Simulation summary

Formula & Symmetry & System & Method & Volume [Å³/atom] \\
\hline
CdPbSSe & R3m, no. 160 & +1.5% biaxial strain in the (11-20) plane & DFT (PBEsol) & 24 \\